{"compound": "LuNiGe", "space_group": "Pnma", "system": "(101) slab", "method": "r²SCAN", "remark": "on (101), nearest to Lu and Ni", "CH4 dissociated-state energy with the fragments next to each other (r2SCAN meta-GGA) [eV]": 0.27}
{"compound": "ZrTiGeSi3", "space_group": "C2", "method": "GGA-PBEsol", "volume per atom [Å³/atom]": 15.5}
{"compound": "LiZn2InSeS3", "space_group": "P2/m", "method": "r²SCAN+rVV10", "E_form [eV/atom]": -0.93}
{"compound": "PbSc11Ga4O24", "space_group": "P1", "method": "HSE06", "computed bandgap energy [eV]": 2.00}
{"compound": "monoclinic Sr2FeWO6", "system": "(101) slab", "method": "r²SCAN", "remark": "perhaps lowered by a distortion", "surface energy per unit area [J/m2]": 1.05}
{"compound": "NdCuO3", "space_group": "Pnma", "method": "r²SCAN", "incompressibility [GPa]": 114}
{"compound": "Hf2ON2", "space_group": "P1", "method": "HSE06", "computed bandgap energy [eV]": 3.08}
{"compound": "CaY2HfSe6", "space_group": "Pmn2_1", "method": "G0W0 with spin-orbit coupling", "computed bandgap energy [eV]": 1.46}
{"compound": "Zn2P2S6", "space_group": "C2/m", "method": "HSE06", "volume per atom [Å³/atom]": 22.6}
{"compound": "Ca2PbSnSe4", "space_group": "Imm2", "method": "r²SCAN+rVV10", "E_form [eV/atom]": -1.43}
{"compound": "Ba3SrRu2O9", "space_group": "P6_3/mmc", "method": "r²SCAN", "volume per atom [Å³/atom]": 15.7}
{"compound": "ScAlO3 perovskite", "space_group": "Pnma", "method": "evGW0 from r²SCAN", "lowest direct quasiparticle bandgap at the evGW₀ level [eV]": 8.33}
{"compound": "Si39C41", "space_group": "P-4", "method": "r²SCAN", "ε_∞ (r2SCAN)": 6.57}
{"compound": "K2Mo6Se3S3", "space_group": "P-3", "method": "r²SCAN+rVV10", "E_form [eV/atom]": -0.88}
{"compound": "ordered PtSe0.5S0.5", "space_group": "P-4m2", "method": "HSE06", "net magnetic moment μ [Bohr magnetons per atom]": 0.00}
{"compound": "PtIr2O6", "space_group": "P4_2/mnm", "method": "r²SCAN", "net magnetic moment μ [Bohr magnetons per atom]": 0.15}